{"formula": "LaBN₂", "sg": "R3̄m", "case": "(101̄0)-plane biaxial strain: -0.75%", "xc": "PET-MAD-S 1.6 (machine-learned potential)", "energy relative to the unstrained cell [meV/atom]": 0.998, "mean in-plane stress, positive in tension [GPa]": -1.373}
{"formula": "YMn₂Ga₂C", "sg": "P4/mmm", "xc": "LDA", "magnetic moment [μB/atom]": 0.3}
{"formula": "ScTa₅", "sg": "P6̄2m", "xc": "LDA", "density of states within about 0.2 eV of the Fermi level [states/eV per atom]": 1.256}
{"formula": "indium sulphide", "sg": "C2/m", "experiment": "In2S3 (β, I41/amd): smallest direct gap 2.0 eV (300 K, optical)", "xc": "CAM-B3LYP+SOC", "theoretical smallest direct gap [eV]": 4.378}
{"formula": "LiTaTe₂", "sg": "P6₃/mmc", "xc": "PBEsol", "hole mass (harmonic mean over directions) [m_e]": 0.898, "shear modulus (Hill average) [GPa]": 36.91, "Young's modulus (Hill average) [GPa]": 91.03, "elastic constant C11 [GPa]": 119.6, "elastic constant C12 [GPa]": 29.16}
{"formula": "Tl2SnZn2Te4", "sg": "C2/m", "xc": "r2SCAN", "hole mass (harmonic mean over directions) [m_e]": 0.347}
{"formula": "TaNbRu", "sg": "I4mm", "xc": "LDA", "remark": "doubtful: it includes the strain energy of another functional's geometry", "formation energy [eV/atom]": -0.2}
{"formula": "Nb4Se5STe2", "sg": "P1", "xc": "HSE06+D3(BJ)", "density of states within about 0.4 eV of the Fermi level [states/eV per atom]": 0.460}
{"formula": "Bi₂STeCl₂", "sg": "P3m1", "case": "ε = +2% along [0001], all other strain components zero", "xc": "PET-MAD-S 1.6+D3(BJ) (machine-learned potential)", "remark": "without LO-TO splitting", "highest zone-center phonon [cm-1]": 252}
{"formula": "RuCuAl", "sg": "I4mm", "xc": "PBEsol", "formation energy [eV/atom]": -0.2}
{"formula": "ordered CaHf₀.₅Zr₀.₅As₂", "sg": "P2/m", "xc": "HSE06", "remark": "without LO-TO splitting", "highest zone-center phonon [cm-1]": 239}
{"formula": "WMn₂", "sg": "Fd3̄m", "xc": "r2SCAN+rVV10", "formation energy [eV/atom]": 0.2}